Simulation summary

Calculations on adsorbed SiH on the (111) surface of nickel (periodic surface cell of 0.85 square nanometres) with rev-vdW-DF2 yield an eΦ at an adsorbate coverage of 9.4 per nm² of 4.26 eV, a q_Bader per adsorbate (average, 9.4 nm⁻²) of 0.45 e, an eΦ at an adsorbate coverage of 11.8 per nm² of 4.30 eV, a q_Bader per adsorbate (average, 11.8 nm⁻²) of 0.36 e, an eΦ at an adsorbate coverage of 18.9 per nm² of 4.57 eV and a q_Bader per adsorbate (average, 18.9 nm⁻²) of 0.15 e. With ωB97M-V//ωB97X-D3(BJ), we obtain for the gas-phase ion-pair formation e⁻ + SiEt(NMe2)2 → Si(NMe2)2⁺ + C2H5⁻ + e⁻ (remark: not checked against measurements) a 0 K thermochemical limit for the reaction of 9.28 eV. Calculations on the reaction NH3(g) + Cl* → NH2* + HCl(g) (exchange with a surface group; the molecule's H atom bonds to the surface group's Cl atom, and the rest of the molecule stays on the surface) at a surface Al atom on H-precovered AlN(0001), reaction site excepted (fractional H surface coverage 0.75, Al-H at a neighbouring site, slab supercell with 1.00 nm² surface area per side) with RPBE//r2SCAN+rVV10 (remark: not checked against measurements) yield a binding energy before reaction (negative if bound) of -2.00 eV and a ΔE_rxn from the separated reactants to the separated products of 0.17 eV. Calculations on the reaction MoHOBr2* + H2 → MoH2Br2(OH)* on Si(100)-(2×1), with one H on each dimer atom, carrying the product of MoO2Br2 → MoOBr2(H)* + O* (with what it took from the surface in brackets) (surface cell area 1.18 nm², p = 10 Pa) with transition-state theory on rev-vdW-DF2//r2SCAN+rVV10 (remark: not checked against measurements; a higher saddle may lie on the way; the product can fall back, so it assumes a further step that takes 1 s; with estimated vibrations) yield a log10 of the site-normalized net reaction rate in s⁻¹ at 150 °C, with competing channels neglected of -19.4, a log10 of the site-normalized net reaction rate in s⁻¹ at 250 °C, with competing channels neglected of -17.9, a log10 of the site-normalized net reaction rate in s⁻¹ at 350 °C, with competing channels neglected of -16.9 and a log10 of the site-normalized net reaction rate in s⁻¹ at 450 °C, with competing channels neglected of -16.2. With r2SCAN+rVV10, we obtain for NEt3 adsorbed on amorphous SiO2 with 4.1 OH per nm² (undissociated, 0.69 molecules/nm²) (remark: one small patch, and a learned potential made the glass; the surface is metastable, as it has a lower form; at best metastable, as a reacted form is lower in r2SCAN+rVV10) a deformation energy of the surface of 0.23 eV, a molecular deformation energy on adsorption of 0.04 eV, an adsorbate-surface interaction energy E_int at the adsorbed geometry of -1.30 eV and a nonlocal dispersion contribution to the adsorption energy of -0.34 eV. With LAK on r2SCAN geometries, we obtain for an O atom (bonded to 2 In and 1 Ga; 3.42 Å from the defect) at an O vacancy (charge 0; the missing O was bonded to 1 In, 2 Ga and 1 Zn; nearest metals Ga at 1.6 Å, In at 2.1 Å, Ga at 2.2 Å, Zn at 2.5 Å and Ga at 2.9 Å) in amorphous InGaZnO4 of low density (4.75 g/cm³) (remark: such values missed their lab check; a learned potential made the glass) a NQCC C_Q for ¹⁷O of 5.73 MHz. Calculations on HfCl4 adsorbed on a full inhibitor layer of (dimethylamino)trimethylsilane (bound by SiMe3(NMe2) + H* → SiC3H9* + C2H7N; 2.0 per nm²) on β-Si3N4(0001) slab carrying 6.0 OH and 6.0 NH surface groups per nm² (surface cell area 1.50 nm², p = 10 Pa) with transition-state theory on rev-vdW-DF2//r2SCAN+rVV10 (remark: not checked against measurements; the slab has a lower form; with estimated vibrations) yield a base-10 logarithm of the equilibrium fractional coverage of the intact adsorbate at 250 °C, without reactions of -11.1. With ωB97X-D3(BJ), we obtain for gaseous ReOF3 (name: trifluorooxorhenium) a ZPE correction of 0.262 eV, a lowest vibrational frequency in the harmonic approximation of 118 cm-1 and a highest vibrational frequency in the harmonic approximation of 1107 cm-1. Calculations on Cl on Ru's site in Ru [P63/mmc] with PBEsol (remark: not checked against measurements) yield a site energy of Cl relative to its most favourable site, E_f − E_f,min of 0.00 eV. With ωB97M-V/SMD//B3LYP-D4, we obtain for the oxidation of the Ge-Sn bond in the GeSn cluster model GeH2(OH)-SnH3 by aqueous peracetic acid (3 additional explicit water molecules, 1 M etchant, single-step oxidation) (remark: this method missed its lab check; probably too high, as this functional overestimates saddles with a long O-O bond) a Gibbs free energy of the transition state (Ge–O and Sn–O formation, Ge–Sn and O–O cleavage) relative to the separated reactants at 25 °C of 123.3 kJ mol⁻¹. With PBE0-D3(BJ)//ωB97X-D3(BJ), we obtain for the gas-phase dissociative ionization e⁻ + MoCpCl(CO)3 → MoCpCl(CO)2 + CO⁺ + 2 e⁻ (remark: not checked against measurements; a ground state's spin is unsure) a 0 K thermochemical limit for the reaction of 15.36 eV. Calculations on the O vacancy in cassiterite (SnO2) (charge state +2, free-carrier scattering neglected, defect concentration 1 × 10²⁰ cm⁻³, directionally averaged) with PBEsol (partly with r2SCAN force constants) + T-matrix and Boltzmann transport (remark: the same calculation in r2SCAN missed its lab check on dopants that give free carriers; the defect's scattering is probably a little low; a lower structure may have been missed; this charge state may not be the stable one) yield a κ_lat(200 K) of 40.8 W m⁻¹ K⁻¹, a κ_lat(400 K) of 21.4 W m⁻¹ K⁻¹ and a κ_lat(600 K) of 14.5 W m⁻¹ K⁻¹. Calculations on a shorted capacitor of polar (Pca21) Hf0.5Zr0.5O2 (001) on W(110) and under Mo(110) (8 cation planes thick, ordered alloy, bcc W and bcc Mo strained to fit the film, abrupt single-domain model, polarization counted from cubic fluorite) with TASK on r2SCAN+rVV10 geometries (remark: not checked against measurements; sensitive to the k-mesh) yield a polarisation-induced change in mean electron barrier Δφn (both interfaces, up state minus down state) of -0.31 eV. Calculations on AlH3(N(CH3)3)* on Mo(110) with detailed balance with unit sticking on optB88-vdW//rev-vdW-DF2 (remark: the same calculation in rev-vdW-DF2 missed its lab check on binding energies; some starts fell apart, so it may be short-lived) yield a log10 of the rate constant for desorption in s⁻¹ at 200 °C of -18.3, a log10 of the rate constant for desorption in s⁻¹ at 300 °C of -12.1 and a log10 of the rate constant for desorption in s⁻¹ at 400 °C of -7.8. With HSE06, we obtain for a complex of H in an interstitial position and La at the Hf position (H_i–La_Hf) in ordered Hf0.5Zr0.5O2 [Pc] (ordered alloy, ground-state structure in each charge state) (remark: not checked against measurements) a P_min (q = 0), lowest principal value of the elastic dipole tensor Pij (P > 0 for expansion) of 17.2 eV, a P2 (q = 0), elastic dipole tensor eigenvalue with P1 ≤ P2 ≤ P3 (positive for expansion) of 21.6 eV and a P1 in the 0 charge state (elastic dipole principal values ordered P1 ≥ P2 ≥ P3, positive for dilatation of the crystal) of 22.9 eV. Calculations on a Ta atom (bonded to 5 N at 2.29 to 2.37 Å, 1 Ta at 2.82 Å and 1 Hf at 3.16 Å; in the electrode's outer plane) in a stack of m-HfO2(001) between two TaN(001) contacts with LAK ΔSCF on r2SCAN geometries (remark: atoms' shifts narrowly missed their lab check; one small model of the interface; the stack has a lower, rebuilt form) yield a Ta 4f XPS binding energy difference (solid vs. Fermi level minus gas-phase TaF5 vs. vacuum level) of -12.19 eV and a Ta 4f core-level shift relative to the mean binding energy inside the electrode of -0.32 eV. With r2SCAN+rVV10, we obtain for lone ruthenium adatom on suspended monolayer 1H-MoSe2 with one oxygen dopant replacing an Se atom of the upper face (adsorption from the upper side, relaxed) (remark: this method missed its lab check) an out-of-plane position relative to the sheet center plane of 2.56 Å. With RPBE//rev-vdW-DF2, we obtain for the AlI adsorbate on the Al/Rh-terminated RhAl(110) facet (remark: the same calculation in rev-vdW-DF2 missed its lab check on binding energies) an adsorption free energy in the harmonic approximation at 200 °C and 10 Pa of -1.44 eV, an adsorption free energy in the harmonic approximation at 300 °C and 10 Pa of -1.20 eV and an adsorption free energy in the harmonic approximation at 400 °C and 10 Pa of -0.95 eV. Calculations on an O atom (bonded to 3 Ga at 1.87 to 1.90 Å) in amorphous Ga2O3 (quenched structure 2, no defects) with r2SCAN (remark: such values missed their lab check; a learned potential made the glass) yield a NQCC C_Q for ¹⁷O of 5.60 MHz and a quadrupolar asymmetry parameter ηQ of 0.14. Calculations on the wet chemical oxidation of the Si-Si bond in silicon (cluster model Si(OH)3-SiH3) by aqueous HO2⁻ (4 additional explicit water molecules, 1 M etchant, stepwise oxidation) with PBE0-D3(BJ)/SMD//B3LYP-D4 (remark: this method missed its lab check) yield a Gibbs free energy barrier at 25 °C (largest rise from the reactants or any preceding minimum) of 47.1 kJ mol⁻¹ and a log10 k (Eyring, per bond, k in s⁻¹, 25 °C, 1 M etchant) of 4.5. Calculations on gaseous TaF5(OH2) (name: aquapentafluorotantalum) with binary-encounter-Bethe (BEB) theory on Hartree-Fock orbitals with an ωB97M-V threshold (remark: not checked against measurements; its ionization threshold is unsure; Hartree-Fock's electronic state may differ from DFT's) yield an electron-impact ionisation rate coefficient for Maxwellian electrons at kT = 2 eV of 1.5e-17 m³/s, an electron-impact ionisation rate coefficient for Maxwellian electrons at kT = 3 eV of 2.9e-16 m³/s, an electron-impact ionisation rate coefficient for Maxwellian electrons at kT = 5 eV of 3.9e-15 m³/s and an electron-impact ionisation rate coefficient for Maxwellian electrons at kT = 10 eV of 3.6e-14 m³/s. With r2SCAN, we obtain for an interstitial Cd atom in amorphous hydrogenated silicon carbonitride, a-SiCN:H, containing 39 at.% H (0 charge state, average over supercells) (remark: not checked against measurements; the glass is a bond-switching model) an overall barrier to travel 10 Å from the most stable position of 0.95 eV. With HSE06, we obtain for a vacant O site near the interface of orthorhombic-phase Hf0.5Zr0.5O2(100) on amorphous SiO2 (5.8 Å from interface 2 in a-SiO2, coordinated by 2 Si) (remark: one site in one model; a metastable level; this method missed its lab check) a vertical level above valence band of orthorhombic Hf0.5Zr0.5O2 (charge +1 to 0) of 2.95 eV, a Franck-Condon shift in the final state of the +1 → 0 charge transition of 2.09 eV and a total mass-weighted displacement, +1/0 of 2.8 amu^½ Å. With r2SCAN on PBEsol geometries, we obtain for randomly located palladium vacancy defects (V_Pd) in Pd2Si [P-62m] (c = 5.8/100 per lattice site, or 9% relative to Pd sites only) (remark: a cell changed shape, which a film might not allow) a rough proportion of the projected density of states (PDOS) at the Fermi energy due to silicon of 17 % and a rough proportion of the projected density of states (PDOS) at the Fermi energy due to palladium of 83 %. Calculations on a Ga atom (bonded to 5 O at 1.88 to 2.07 Å) in amorphous In-Ga-Zn-O (In:Ga:Zn = 2:1:3) (quenched structure 2, no defects) with r2SCAN (remark: such values missed their lab check; a learned potential made the glass) yield a C_Q(⁷¹Ga) of 7.4 MHz and a quadrupolar asymmetry parameter ηQ of 0.44. With r2SCAN on r2SCAN+rVV10 geometries, we obtain for Si substituting for Hf at the 180° domain wall on (010) in ferroelectric orthorhombic (Pca2_1) Hf0.5Zr0.5O2 (no reversal of the tetragonal pattern, no shift between polar layers, [001]-ordered alternating cation planes, defect charge 0 e, site (0, 0, 0) in the nonpolar parent cell, areal defect density on the wall 1/(53 Å²)) (remark: not checked against measurements; the defect partly reverses its neighbours) a defect–wall interaction energy, with attraction counted as positive of 0.888 eV and a magnitude of the defect energy difference between the two domains of 0.001 eV. Calculations on the gas-phase dissociative electron attachment e⁻ + ZnEt(OtBu) → Zn(OtBu) + C2H5⁻ with r2SCAN-D4//ωB97X-D3(BJ) (remark: not checked against measurements) yield a 0 K thermochemical limit for the reaction of 3.16 eV. With HSE06 on r2SCAN geometries, we obtain for an O atom (bonded to 1 In, 1 Ga and 2 Zn; 3.24 Å from the defect) at interstitial H (charge +1; as a hydroxyl; nearest metals Zn at 2.5 Å, Zn at 2.6 Å, In at 2.7 Å, In at 2.8 Å and Ga at 2.9 Å) in amorphous In-Ga-Zn oxide (In:Ga:Zn = 1:1:2) (remark: such values missed their lab check; a learned potential made the glass; includes a lasting rearrangement of the glass) a NQCC C_Q for ¹⁷O of 2.69 MHz. With ωB97M(2)//PBE0-D3(BJ), we obtain for gaseous Fe(iPr-amd)2 (iPr-amd: N,N'-diisopropylacetamidinato) an E(S=1) − E(S=2) of 22.2 kJ mol⁻¹. With HSE06 on r2SCAN geometries, we obtain for an O atom (bonded to 1 In, 1 Ga and 1 Zn; to 1 In, 1 Ga and 2 Zn without the defect; 3.53 Å from the defect) at interstitial H (charge +1; as a hydroxyl; nearest metals Ga at 2.5 Å, Zn at 2.5 Å, Zn at 2.5 Å, Zn at 2.6 Å and Zn at 2.9 Å) in amorphous In-Ga-Zn-O (In:Ga:Zn = 1:1:4) (remark: such values missed their lab check; a learned potential made the glass; the sign means little, as η is near 1) a NQCC C_Q for ¹⁷O of 3.12 MHz. Calculations on Ga at the C position (Ga_C) in zinc-blende SiC (q = +2, S = 3/2, without phonon–carrier scattering, n_def = 1×10²⁰ cm⁻³) with PBEsol (partly with r2SCAN force constants) + T-matrix and Boltzmann transport (remark: the same calculation in r2SCAN missed its lab check on dopants that give free carriers; leaves out scattering by the defect's spin or reorientation; from a small supercell, whose images affect the defect strongly) yield a ⟨τph-def⁻¹⟩ at 2 THz (mass difference only) of 0.37 ns⁻¹, a ⟨τph-def⁻¹⟩ at 3 THz (mass difference only) of 2.5 ns⁻¹, a ⟨τph-def⁻¹⟩ at 4 THz (mass difference only) of 13 ns⁻¹, a ⟨τph-def⁻¹⟩ at 6 THz (mass difference only) of 190 ns⁻¹, a ⟨τph-def⁻¹⟩ at 8 THz (mass difference only) of 93 ns⁻¹ and a ⟨τph-def⁻¹⟩ at 12 THz (mass difference only) of 63 ns⁻¹. With HISS, we obtain for O vacancy decorated with 2 H atoms near the amorphous Al2O3/amorphous InGa3Zn2O8 interface (depth in a-Al2O3 = 0.7 Å, relative to interface 1) (remark: one site in one model; a lower structure may be missing; includes a wider rearrangement of the stack; not checked against measurements) an E_bind(2 H) referenced to free atoms, positive for binding, q = +2 for both initial and final states of 4.31 eV.